Formula  Space group  Case  Method  Remark  Result
Li2O  Fm-3m  Re substituting for Li, 3.85% Re  HSE06  -  lattice constant a 4.677 Å; mean distance from the doped site to its 4 nearest neighbours 2.192 Å; change in volume per atom 7.208 %
triclinic TaTiSe₄  P-1, No. 2  -  r2SCAN+rVV10  -  density of states within about 0.4 eV of the Fermi level 0.463 states/eV per atom
tetragonal Cs₂Cd₂AsBi  P4mm, No. 99  aluminum dopant on a cadmium site, 1-in-8 replacement  GGA-PBEsol  -  substitution energy 0.18 eV
tetragonal Ir₂HfY  P4/mmm, No. 123  (110) facet, 4.5 Å slab  r²SCAN  -  mean distance to the nearest neighbour 2.708 Å; distance between the film's outermost nuclei 2.515 Å; shortest distance between two atoms 2.615 Å
tetragonal CuAg₆  I4/mmm, No. 139  neutral nitrogen at an interstitial site, Cu-rich limit, 35-atom supercell  PET-MAD-S 1.6 (machine-learned potential)  -  formation energy 2.26 eV
orthorhombic Mo₃WSe₈  Imm2, No. 44  neutral selenium-site vacancy (site 2 of 4), 24-atom simulation cell, with respect to the elemental phases  MACE-MPA-0 (machine-learned potential)  doubtful: it includes the strain energy of another functional's geometry  formation energy 2.38 eV
rhombohedral Cd₇S₂Te₅  R3m, No. 160  neutral tellurium-site vacancy (site 4 of 5), 42-atom simulation cell, with respect to the elemental phases  GGA-PBEsol  -  formation energy 2.35 eV
cubic Sc₆Y₂O  Fm-3m, No. 225  fluorine dopant on an oxygen site, 1-in-4 replacement  GGA-PBEsol  doubtful  substitution energy 1.13 eV
cubic ZnAgCr₄S₈  F-43m, No. 216  -  GGA-PBEsol  -  formation energy -0.67 eV/atom
monoclinic Li₃SbNi₂O₆  C2/m, No. 12  neutral lithium self-interstitial, periodic cell with 36 atoms  r²SCAN  -  largest shift of a host atom 1.725 Å
tetragonal Li₂K₂SeTe  P4mm, No. 99  neutral tellurium antisite on the selenium site, 48-atom simulation cell, with respect to the elemental phases  r²SCAN  -  formation energy 0.38 eV
orthorhombic VTiO₄  Pmma, No. 51  -  HSE06  doubtful  computed band gap 0.61 eV
rhombohedral InIrMg₂O₆  R3, No. 146  ruthenium dopant on an iridium site, 1-in-4 replacement  r2SCAN+rVV10  not the ground state; doubtful: the cells may differ in a second way, such as a distortion that only some of them made, so their differences needn't come from the stated change  substitution energy -1.39 eV
Zr2Ni2Sb  P4/mbm  (100) surface, 10.2 Å film  HSE06  doubtful: it includes the strain energy of another functional's geometry  surface energy 1.78 J/m2
cubic FeRuTaSc  F-43m, No. 216  (110) facet, 4.4 Å slab  GGA-PBEsol  -  work function 4.06 eV
V5Co  Cmmm  -  HSE06  -  density of states within about 0.4 eV of the Fermi level 0.682 states/eV per atom